Simulation summary

Formula	Space group	Functional	Result
Sr<sub>2</sub>Ag<sub>4</sub>Zn	P2<sub>1</sub>/m	r²SCAN	per-atom electron population of the occupied Ag(4d) states 9.9; centre of gravity of the occupied Ag 4d states with respect to the Fermi energy -5.00 eV; per-atom electron population of the occupied Zn(3d) states 10; centre of gravity of the occupied Zn 3d states with respect to the Fermi energy -7.34 eV
TbRuGa<sub>3</sub>	Pm-3m	r²SCAN	per-atom electron population of the occupied Ga(4p) states 2.0; centre of gravity of the occupied Ga 4p states with respect to the Fermi energy -3.18 eV
FeCo<sub>5</sub>In<sub>4</sub>	P4/mmm	r²SCAN	per-atom electron population of the occupied Fe(3d) states 6.6; centre of gravity of the occupied Fe 3d states with respect to the Fermi energy -3.18 eV; per-atom electron population of the occupied Co(3d) states 8.0; centre of gravity of the occupied Co 3d states with respect to the Fermi energy -1.74 eV; per-atom electron population of the occupied In(5s) states 1.1; centre of gravity of the occupied In 5s states with respect to the Fermi energy -6.67 eV
Bi2MgS4	R-3m	r²SCAN+rVV10	per-atom electron population of the occupied Bi(6s) states 2.0; mean energy of the filled bismuth 6s states measured from the valence band edge -10.17 eV; per-atom electron population of the occupied Bi(6p) states 2.2; per-atom electron population of the occupied S(3p) states 4.8; mean energy of the filled sulfur 3p states measured from the valence band edge -2.59 eV
CuAu<sub>3</sub>Al<sub>2</sub>	Imma	r²SCAN	per-atom electron population of the occupied Cu(3d) states 9.8; centre of gravity of the occupied Cu 3d states with respect to the Fermi energy -2.75 eV; per-atom electron population of the occupied Au(5d) states 9.6; centre of gravity of the occupied Au 5d states with respect to the Fermi energy -5.76 eV; per-atom electron population of the occupied Al(3p) states 2.5; centre of gravity of the occupied Al 3p states with respect to the Fermi energy -4.94 eV
LiCm(CO<sub>3</sub>)<sub>2</sub>	C2/c	r²SCAN	per-atom electron population of the occupied O(2p) states 4.7; mean energy of the filled oxygen 2p states measured from the valence band edge -3.64 eV
CuInHfSe<sub>4</sub>	Imma	r²SCAN	per-atom electron population of the occupied Se(4p) states 4.6; mean energy of the filled selenium 4p states measured from the valence band edge -3.04 eV
Ta<sub>2</sub>NiSi	Amm2	r²SCAN	per-atom electron population of the occupied Ta(5d) states 4.1; centre of gravity of the occupied Ta 5d states with respect to the Fermi energy -2.45 eV; per-atom electron population of the occupied Ni(3d) states 8.8; centre of gravity of the occupied Ni 3d states with respect to the Fermi energy -2.53 eV; per-atom electron population of the occupied Si(3p) states 3.0; centre of gravity of the occupied Si 3p states with respect to the Fermi energy -3.98 eV
Ca2AgAu3Ga4	P-4m2	r²SCAN	per-atom electron population of the occupied Ga(4p) states 2.6; centre of gravity of the occupied Ga 4p states with respect to the Fermi energy -3.07 eV
C<sub>4</sub>H<sub>10</sub>ClF<sub>2</sub>N	P2<sub>1</sub>/c	r²SCAN+rVV10	per-atom electron population of the occupied C(2p) states 2.8; mean energy of the filled carbon 2p states measured from the valence band edge -5.06 eV; per-atom electron population of the occupied H(1s) states 0.6; mean energy of the filled hydrogen 1s states measured from the valence band edge -5.18 eV; per-atom electron population of the occupied N(2p) states 3.6; mean energy of the filled nitrogen 2p states measured from the valence band edge -6.94 eV
ScRuCuAl	Pmmm	r²SCAN	per-atom electron population of the occupied Al(3p) states 2.4; centre of gravity of the occupied Al 3p states with respect to the Fermi energy -3.32 eV
MoNi5	P-62m	r²SCAN	per-atom electron population of the occupied Mo(4d) states 5.4; centre of gravity of the occupied Mo 4d states with respect to the Fermi energy -3.49 eV; per-atom electron population of the occupied Ni(3d) states 8.8; centre of gravity of the occupied Ni 3d states with respect to the Fermi energy -2.21 eV
Ca<sub>2</sub>LaTi<sub>2</sub>O<sub>7</sub>	I4/mmm	r²SCAN+U	per-atom electron population of the occupied La(5d) states 1.1; centre of gravity of the occupied La 5d states with respect to the Fermi energy -6.31 eV; per-atom electron population of the occupied La(4f) states 0.2; centre of gravity of the occupied La 4f states with respect to the Fermi energy -4.97 eV; per-atom electron population of the occupied Ti(3d) states 2.1; centre of gravity of the occupied Ti 3d states with respect to the Fermi energy -5.71 eV
YMg2CBi	P4/mmm	r²SCAN	per-atom electron population of the occupied Y(4d) states 2.2; per-atom electron population of the occupied C(2p) states 4.1; centre of gravity of the occupied C 2p states with respect to the Fermi energy -2.18 eV; per-atom electron population of the occupied Bi(6s) states 1.7; centre of gravity of the occupied Bi 6s states with respect to the Fermi energy -11.32 eV; per-atom electron population of the occupied Bi(6p) states 4.3
Y<sub>2</sub>ScMg	P4/mmm	r²SCAN	per-atom electron population of the occupied Y(4d) states 2.3; centre of gravity of the occupied Y 4d states with respect to the Fermi energy -0.99 eV; per-atom electron population of the occupied Sc(3d) states 1.7; centre of gravity of the occupied Sc 3d states with respect to the Fermi energy -0.73 eV
Zr3Fe7B2	R-3m	r²SCAN	per-atom electron population of the occupied Zr(4d) states 3.1; centre of gravity of the occupied Zr 4d states with respect to the Fermi energy -2.44 eV; per-atom electron population of the occupied Fe(3d) states 6.7; centre of gravity of the occupied Fe 3d states with respect to the Fermi energy -2.75 eV; per-atom electron population of the occupied B(2p) states 2.8; centre of gravity of the occupied B 2p states with respect to the Fermi energy -3.91 eV